{"compound": "FePtSb4", "space_group": "P2/m", "method": "DFT (r2SCAN)", "energy of antiparallel relative to parallel spins with identical cell and atomic positions [meV per magnetic atom]": -15.1, "change in E_AFM − E_FM per 1% volume expansion [meV per magnetic atom]": -2.60, "local moment size ratio m_FM/m_AFM": 0.91, "volume change on going from antiparallel to parallel spin order [%]": -0.35}
{"compound": "tetragonal FePd3", "space_group": "I4/mmm, No. 139", "method": "DFT (r2SCAN)", "energy of antiparallel relative to parallel spins with identical cell and atomic positions [meV per magnetic atom]": 125.6, "change in E_AFM − E_FM per 1% volume expansion [meV per magnetic atom]": -2.14, "volume change on going from antiparallel to parallel spin order [%]": -0.32, "local moment size ratio m_FM/m_AFM": 1.15}
{"compound": "Li11Co7Mn2O20", "space_group": "P-1", "method": "r²SCAN+U", "energy of antiparallel relative to parallel spins with identical cell and atomic positions [meV per magnetic atom]": -2.4, "change in E_AFM − E_FM per 1% volume expansion [meV per magnetic atom]": -0.05, "volume change on going from antiparallel to parallel spin order [%]": 0.00, "local moment size ratio m_FM/m_AFM": 1.00}
{"compound": "cubic MoF3", "space_group": "Pm-3m, No. 221", "method": "r²SCAN+U", "energy of antiparallel relative to parallel spins with identical cell and atomic positions [meV per magnetic atom]": -92.6, "change in E_AFM − E_FM per 1% volume expansion [meV per magnetic atom]": 4.08, "local moment size ratio m_FM/m_AFM": 1.01, "volume change on going from antiparallel to parallel spin order [%]": 0.89, "fraction of the energy advantage of antiparallel over parallel spins lost on a 1% increase in volume [%]": 4.4, "energy difference E_FM − E_AFM at the same geometry [meV per magnetic atom]": 93}
{"compound": "tetragonal Rb2MgNiF6", "space_group": "P4/mmm, No. 123", "method": "r²SCAN+U", "energy of antiparallel relative to parallel spins with identical cell and atomic positions [meV per magnetic atom]": -21.9, "change in E_AFM − E_FM per 1% volume expansion [meV per magnetic atom]": 0.68, "local moment size ratio m_FM/m_AFM": 1.01, "volume change on going from antiparallel to parallel spin order [%]": 0.10, "magnitude of the change in the energy difference between parallel and antiparallel spin configurations on 1% volume expansion [meV per magnetic atom]": 0.68, "magnitude of the volume change needed to make the two magnetic orders degenerate [%]": 32.3}
{"compound": "cubic Co2TaAl", "space_group": "Fm-3m, No. 225", "method": "DFT (r2SCAN)", "energy of antiparallel relative to parallel spins with identical cell and atomic positions [meV per magnetic atom]": 131.9, "change in E_AFM − E_FM per 1% volume expansion [meV per magnetic atom]": -2.21, "volume change on going from antiparallel to parallel spin order [%]": -0.64, "local moment size ratio m_FM/m_AFM": 0.97}
{"compound": "cubic SrMnO3", "space_group": "Pm-3m, No. 221", "method": "r²SCAN+U", "energy of antiparallel relative to parallel spins with identical cell and atomic positions [meV per magnetic atom]": -77.0, "change in E_AFM − E_FM per 1% volume expansion [meV per magnetic atom]": 5.66, "volume change on going from antiparallel to parallel spin order [%]": 0.88, "local moment size ratio m_FM/m_AFM": 1.03, "magnitude of the change in the energy difference between parallel and antiparallel spin configurations on 1% volume expansion [meV per magnetic atom]": 5.66, "magnitude of the volume change needed to make the two magnetic orders degenerate [%]": 13.2}
{"compound": "hexagonal YFe2Co3", "space_group": "P6/mmm, No. 191", "method": "DFT (r2SCAN)", "energy of antiparallel relative to parallel spins with identical cell and atomic positions [meV per magnetic atom]": 161.7, "change in E_AFM − E_FM per 1% volume expansion [meV per magnetic atom]": -0.67, "local moment size ratio m_FM/m_AFM": 1.06}
{"compound": "rhombohedral NiMnF6", "space_group": "R-3, No. 148", "method": "r²SCAN+U", "energy of antiparallel relative to parallel spins with identical cell and atomic positions [meV per magnetic atom]": 5.8, "change in E_AFM − E_FM per 1% volume expansion [meV per magnetic atom]": 0.69, "volume change on going from antiparallel to parallel spin order [%]": 0.65, "local moment size ratio m_FM/m_AFM": 1.01}
{"compound": "rhombohedral Ac2FeCrO6", "space_group": "R-3, No. 148", "method": "r²SCAN+U", "energy of antiparallel relative to parallel spins with identical cell and atomic positions [meV per magnetic atom]": -17.2, "change in E_AFM − E_FM per 1% volume expansion [meV per magnetic atom]": 2.01, "volume change on going from antiparallel to parallel spin order [%]": 0.28, "local moment size ratio m_FM/m_AFM": 1.02, "magnitude of the change in the energy difference between parallel and antiparallel spin configurations on 1% volume expansion [meV per magnetic atom]": 2.01, "magnitude of the volume change needed to make the two magnetic orders degenerate [%]": 7.5}
{"compound": "orthorhombic BeAlCrO4", "space_group": "Pnma, No. 62", "method": "r²SCAN+U", "energy of antiparallel relative to parallel spins with identical cell and atomic positions [meV per magnetic atom]": -73.6, "change in E_AFM − E_FM per 1% volume expansion [meV per magnetic atom]": 4.23, "volume change on going from antiparallel to parallel spin order [%]": 0.49, "local moment size ratio m_FM/m_AFM": 1.01, "fraction of the energy advantage of antiparallel over parallel spins lost on a 1% increase in volume [%]": 5.8, "energy difference E_FM − E_AFM at the same geometry [meV per magnetic atom]": 74}
{"compound": "orthorhombic Ni3O4", "space_group": "Cmmm, No. 65", "method": "r²SCAN+U", "energy of antiparallel relative to parallel spins with identical cell and atomic positions [meV per magnetic atom]": -107.5, "change in E_AFM − E_FM per 1% volume expansion [meV per magnetic atom]": 3.66, "local moment size ratio m_FM/m_AFM": 1.05, "volume change on going from antiparallel to parallel spin order [%]": 1.00, "fraction of the energy advantage of antiparallel over parallel spins lost on a 1% increase in volume [%]": 3.4, "energy difference E_FM − E_AFM at the same geometry [meV per magnetic atom]": 108}
{"compound": "Tl2CoF4", "space_group": "C2/m", "method": "r²SCAN+U", "energy of antiparallel relative to parallel spins with identical cell and atomic positions [meV per magnetic atom]": -31.7, "change in E_AFM − E_FM per 1% volume expansion [meV per magnetic atom]": 0.54, "local moment size ratio m_FM/m_AFM": 1.01, "volume change on going from antiparallel to parallel spin order [%]": 0.18}